DFT results

formula & space group & system & functional & remark & E$_{f}$ [eV] \\
\hline
Ti$_{2}$NAs & #160 & neutral vacancy on the Ti sublattice (V$_{Ti}$) (site 1 of 2), 28-atom cell, chemical potentials of the pure elements & r2SCAN & - & 3.81 \\
Y2Sc5InN8 & R3m & neutral Sc vacancy (site 2 of 5), 48-atom cell, from the pure elements & r2SCAN & - & 10.21 \\
ordered Sr$_{0.5}$Ca$_{0.5}$IrSi & #99 & neutral vacancy on the Sr sublattice (V$_{Sr}$), 24-atom cell, chemical potentials of the pure elements & PET-MAD-S 1.6 (machine-learned potential) & - & 2.14 \\
TaV$_{5}$Rh$_{2}$ & #115 & neutral Ta-on-Rh antisite defect (Ta$_{Rh}$), 32-atom cell, chemical potentials of the pure elements & HSE06 & doubtful: it includes the strain energy of another functional's geometry & 2.12 \\
AuSn$_{3}$Sb$_{2}$ & #139 & neutral vacancy on the Sb sublattice (V$_{Sb}$), 30-atom cell, chemical potentials of the pure elements & HSE06 & doubtful: it includes the strain energy of another functional's geometry & 0.44 \\
Sr2Au4AgGa3 & C222 & neutral Ag-on-Ga antisite (4-fold site), 30-atom cell, from the pure elements & r2SCAN & - & 0.31 \\
B$_{2}$NP & #115 & neutral B-on-P antisite defect (B$_{P}$), 64-atom cell, chemical potentials of the pure elements & HSE06 & - & 1.22 \\
Ni9ZnSi2 & P4/mmm & neutral Zn vacancy, 48-atom cell, from the pure elements & PET-OMat-S (machine-learned potential) & - & 2.40 \\
ordered Ag$_{3}$In$_{0.25}$Al$_{0.75}$ & #123 & neutral interstitial N (N$_{i}$), 32-atom cell, chemical potentials of the pure elements & r2SCAN & - & 0.98 \\
TiSnTaS$_{6}$ & #8 & neutral vacancy on the S sublattice (V$_{S}$) (next to 2 Sn and 1 Ti), 27-atom cell, chemical potentials of the pure elements & HSE06+D3(BJ) & doubtful: it includes the strain energy of another functional's geometry & 1.78 \\
ZrTa$_{2}$Al$_{4}$ & #139 & neutral Al-on-Zr antisite defect (Al$_{Zr}$), 28-atom cell, chemical potentials of the pure elements & LDA & doubtful: it includes the strain energy of another functional's geometry & 2.90 \\
ordered W$_{0.75}$Mo$_{0.25}$S$_{0.25}$Se$_{1.75}$ & #6 & neutral W-on-Se antisite defect (W$_{Se}$) (site 4 of 7), 24-atom cell, chemical potentials of the pure elements & r2SCAN+rVV10 & - & 6.17 \\
Cs$_{2}$BeO$_{2}$ & #12 & neutral vacancy on the Cs sublattice (V$_{Cs}$) (5-fold site), 30-atom cell, chemical potentials of the pure elements & PBEsol & - & 2.83 \\
LaScNi$_{2}$Ga$_{2}$ & #164 & neutral Ga-on-Sc antisite defect (Ga$_{Sc}$), 24-atom cell, chemical potentials of the pure elements & PBEsol & - & 1.11 \\
ordered Sn$_{0.25}$Ge$_{0.625}$Si$_{0.125}$ & #25 & neutral Sn-on-Ge antisite defect (Sn$_{Ge}$) (site 1 of 5), 32-atom cell, chemical potentials of the pure elements & PBEsol & - & 0.20 \\
Au$_{5}$Ag$_{6}$Cu & #71 & neutral vacancy on the Ag sublattice (V$_{Ag}$) (next to 4 Ag, 6 Au and 2 Cu), 36-atom cell, chemical potentials of the pure elements & r2SCAN & - & 0.69 \\